compound, space group, case, theory, remark, compression modulus [GPa], lab value
LuAl2GaO6, "R3, #146", -, SevenNet-l3i5 (machine-learned potential), -, 184, -
Sc3AlO6, "R-3, #148", -, MACE-MPA-0 (machine-learned potential), -, 179, -
GaAl5PAs5, "Cm, #8", -, MACE-MPA-0 (machine-learned potential), -, 83, -
antifluorite Mg2Sn, "Fm-3m, #225", -, PET-MAD-S 1.6+D3(BJ) (machine-learned potential), -, 46, bulk modulus = 41.3 GPa (Voigt average from measured stiffnesses)
Cd3Hg2S3Se2, "R3m, #160", -, PBEsol+D3, -, 72, -
RbLuF4, "R-3m, #166", -, PET-MAD-S 1.6 (machine-learned potential), -, 59, -
In6PAs5, "Pm, #6", -, MACE-MPA-0 (machine-learned potential), -, 55, -
BaCrO3, "Pm-3m, #221", lattice parameters set to BaMoO3 values, PBEsol, -, 114, -
Na3LiAl4O8, "C2, #5", -, MACE-MPA-0 (machine-learned potential), -, 78, -
B2 ScCu, "Pm-3m, #221", -, optB88-vdW, -, 92, -
4H-Si, -, -, LDA, -, 97, Si (Fd-3m): bulk modulus = 99 GPa (experimental reference value)
BaSrTiSnO6, "F-43m, #216", -, rigid-ion Morse (force field), -, 160, -
ScZn2Ge, P4/mmm, -, SevenNet-0 (machine-learned potential), -, 91, -
ZrW, "Cmmm, #65", -, EAM (force field), -, 171, -
ordered AlAs0.5Sb0.5, "Cm, #8", "Cm site ordering, fraction of unlike pairs = 61%", PET-OMAD-S (machine-learned potential), -, 57, -
CsKCdSe2, "P-4m2, #115", -, vdW-DF-C09, -, 27, -
3C-SiC, "F-43m, #216", -, MACE-MPA-0 (machine-learned potential), -, 217, bulk modulus = 224 GPa (β (cubic))
Mg4As2S, "P4/mmm, #123", -, MACE-MPA-0 (machine-learned potential), -, 52, -
ordered Mg0.8Cd0.2O, "R-3m, #166", -, MACE-MPA-0 (machine-learned potential), -, 145, -
ordered W0.5Mo0.5Te2, "P-6m2, #187", -, PET-OMat-S+D3(BJ) (machine-learned potential), -, 51, -
CuAu-I ordered InGaAs2, P-4m2, -, PBEsol, -, 61, -
Zr4Cr3N7, "C2/m, #12", -, MACE-MPA-0 (machine-learned potential), -, 219, -
TiMoN2, "P4/mmm, #123", -, r2SCAN, -, 323, -
YSc3InN5, "Cmcm, #63", -, PET-OMat-S (machine-learned potential), -, 176, -
ordered Mg0.2Zn0.8O, "R-3m, #166", -, rigid-ion Morse (force field), -, 186, -
Ni, "Fm-3m, #225", -, LDA, -, 260, bulk modulus = 177.3 GPa (soft)
In6As2PSb3, "P31m, #157", -, SevenNet-l3i5 (machine-learned potential), -, 43, -
Sc3PbC, Pm-3m, -, r2SCAN, -, 103, -
TiNiZn2, "P4/mmm, #123", -, SevenNet-0 (machine-learned potential), doubtful: it relaxed to a cell whose proportions differ from the given one's by over 8%, 138, -
KTlI2, P-3m1, -, PBEsol, -, 15, -
Fe5Ni, "P-6m2, #187", -, PET-OMat-S (machine-learned potential), -, 131, -
InNbC2, "P63mc, #186", -, MACE-MPA-0+D3(BJ) (machine-learned potential), -, 115, -